DFT results

Calculations on In2UI8 [C2/m] with r²SCAN+rVV10 yield a n(In 5s) per atom summed over filled states of 1.1, an indium 5s band centre (filled states only, valence band top at zero) of -5.26 eV, a n(In 5p) per atom summed over filled states of 1.6, a n(U 6d) per atom summed over filled states of 2.3, a n(U 5f) per atom summed over filled states of 2.9 and a uranium 5f band centre (filled states only, valence band top at zero) of -0.48 eV. With DFT-r2SCAN, we obtain for MoPdPt4 [C2/m] an average QTAIM atomic volume of Mo of 12.5 Å³, an average QTAIM atomic volume of Pd of 13.8 Å³ and an average QTAIM atomic volume of Pt of 16.1 Å³.